First-principles data

Hf in place of one Si atom 2.3 Å below the Mo/Si-terminated tetragonal MoSi2(110) surface by RPBE on rescaled rev-vdW-DF2 geometries (remark: the same calculation in rev-vdW-DF2 missed its lab check on pure metals) -> E_f(Hf_Si) with respect to solid Hf and Si 1.44 eV, E_segr from a like site at 4.5 Å depth to this site (negative if exothermic) -0.18 eV
Ni(CH2CHCH2)Cp adsorbed on Al/Ni-terminated NiAl(110) precovered with 4.3 C2H5 per nm², 0.94 nm² cell by r²SCAN+rVV10//rev-vdW-DF2 (remark: the same calculation in rev-vdW-DF2 missed its lab check on clean surfaces) -> formation energy against Ni(CH2CHCH2)Cp(g) -0.66 eV, change in adsorption energy relative to the clean surface (positive = weaker binding) 0.01 eV
amorphous oxide of Ga and Zn in the atomic ratio 1:2, Zn atom (neighbours O at 1.90, 1.96 and 2.09 Å; nearest metal Ga at 2.57 Å; 1.41 Å from the defect) at an O vacancy (charge +1; the missing O was bonded to 2 Ga and 1 Zn; nearest metals Zn at 1.4 Å, Ga at 2.1 Å, Ga at 2.5 Å, Ga at 2.7 Å and Ga at 3.3 Å) by HSE06 on r²SCAN geometries (remark: a learned potential made the glass; this form is never the stable one in HSE06) -> spin-up minus spin-down s-electron count in the atomic PAW sphere 0.029 electrons, α minus β p-electron population in the atom's PAW sphere 0.037 electrons, d-orbital spin population in the atom's PAW sphere 0.029 electrons
baddeleyite (zirconium oxide), point defect Ir_Zr, charge 0, spin 1/2, about C1 symmetry, nucleus: Zr with 7 O at 2.05 to 2.26 Å, 3.2 Å from the atom with the most spin by DD-PBE0 on HSE06 geometries (remark: not checked against measurements) -> quadrupole interaction constant eQV_zz/h for zirconium-91 -19.6 MHz
Ge_Ga near the interface of Al2O3-capped, cation-terminated In0.5Ga0.5As(001), 3.6 Å into the In0.5Ga0.5As from interface 1, the upper cation-terminated (001) face of In0.5Ga0.5As against Al2O3 by HSE06 (remark: one site in one model; shallow levels aren't counted) -> q (E_VBM ≤ EF ≤ E_CBM, In0.5Ga0.5As) 1 e
zircon (ZrSiO4), Al_Si-V_O associate, charge 0, spin 1/2, about Cs symmetry, nucleus: O with 1 Si at 1.63 Å and 2 Zr at 2.07 to 2.28 Å, 5.51 Å from the atom with the most spin by HSE06 -> smallest-magnitude principal value of the ¹⁷O hyperfine tensor -10.1 MHz, intermediate-magnitude principal value of the ¹⁷O hyperfine tensor -10.2 MHz, ¹⁷O HFC principal value Aii (greatest in magnitude) -12.7 MHz, core spin-polarisation contribution to A_iso(¹⁷O) 0.32 MHz
beta-Si3N4 (P63/m), O on N's site next to Si on N's site, charge -1, spin 1/2, on the N site with 3 Si at a mean 1.74 Å and the N site with 3 Si at a mean 1.74 Å, about C1 symmetry, nucleus: Si with 3 N at 1.75 to 1.76 Å and 1 Si at 2.19 Å, 2.86 Å from the atom with the most spin by r²SCAN on HSE06 geometries (remark: the isotropic part lacks core polarization) -> ²⁹Si a_iso -39.0 MHz, ²⁹Si anisotropic HFCC A_aniso (A∥ = A_iso + 2A_aniso) -3.05 MHz
otherwise H-passivated Ge(110) surface, reaction GeCl2(g) → GeCl2* (addition to dangling bonds; the Ge atom bridges the two sites) at two bonded surface atoms (bare Ge and bare Ge), 1.36 nm² cell by r²SCAN+rVV10 -> ΔE_ZPE of the intrinsic activation barrier (adsorbed state → TS) 0.00 eV, zero-point vibrational energy (ZPVE) correction to the TS energy, relative to the separated reactants 0.02 eV, zero-point energy correction to the reaction energy from the separated reactants to the product 0.05 eV